r²SCAN predicts that the point defect Zn_Ge in diamond-cubic germanium in Fd3̄m, cubic (experimental lattice constants, q = -2) (remark: such values missed their lab check; one k-point can split like atoms by about 0.3 eV) has a Ge 2p ΔBE (initial state, defective minus perfect crystal, 4-atom average at 2.4 Å from the defect center) of -1.02 eV and a Ge 2p ΔBE (initial state, defective minus perfect crystal, 11-atom average at 4.0 Å from the defect center) of -0.48 eV.